First-principles data

## bare (001)-oriented monoclinic ZrO2 surface, ordered monolayer of the thiol C4H10S (R-SH → RS* + H*, R = butyl, H* on a surface anion), coverage 2.48 molecules nm⁻², 2 per surface cell
rev-vdW-DF2 results
remark: this kind of calculation missed its lab check; such tilts were far too large
average angle between the molecular tails and the surface normal: 60.5 °

## bare La2O3(0001) in its hexagonal polymorph, ordered monolayer of the phosphonic acid C10H6F17O3P (R-PO(OH)2 → RPO3H* + H*, R = 1H,1H,2H,2H-perfluorodecyl, H* on a surface anion), coverage 2.99 molecules nm⁻², 2 per surface cell
rev-vdW-DF2 results
remark: this kind of calculation missed its lab check; such tilts were far too large; protons moved, so the layer isn't quite the equation's product; includes a rearrangement of the surface
average angle between the molecular tails and the surface normal: 41.5 °

## bare rutile SnO2(110), ordered monolayer of the phosphonic acid C11H23O3P (R-PO(OH)2 → RPO3H* + H*, R = undec-10-enyl, H* on a surface anion), 3.11 molecules per nm², 2 per cell
rev-vdW-DF2 results
remark: this kind of calculation missed its lab check; sensitive to the slab's thickness; such tilts were far too large; a proton has passed between the heads, so the equation gives their average form
average angle between the molecular tails and the surface normal: 56.5 °

## clean Rh(111) single-crystal surface, ordered monolayer of the carboxylic acid C7H6O2 (R-COOH → RCOO* + ½ H2, R = phenyl), coverage 4.6 molecules nm⁻², 2 per surface cell
rev-vdW-DF2 results
remark: this kind of calculation missed its lab check; such tilts were far too large
average angle between the molecular tails and the surface normal: 1 °

## clean rutile TiO2(110) slab, ordered monolayer of the amine C18H39N (R-NH2 → RNH2*, R = octadecyl), coverage 5.23 molecules nm⁻², 2 per surface cell
rev-vdW-DF2 results
remark: this kind of calculation missed its lab check; sensitive to the slab's thickness; such tilts were far too large; not every molecule is bonded to the surface
average angle between the molecular tails and the surface normal: 26 °

## bare RuO2(110), ordered monolayer of the carboxylic acid C9H18O2 (R-COOH → RCOO* + H*, R = octyl, H* on a surface anion), 5.1 molecules per nm², 2 per cell
rev-vdW-DF2 results
remark: this kind of calculation missed its lab check; r2SCAN+rVV10's magnetism here may be an artefact; such tilts were far too large; not every molecule is bonded to the surface; protons moved, so the layer isn't quite the equation's product; without spin, though the layer may be magnetic
average angle between the molecular tails and the surface normal: 29 °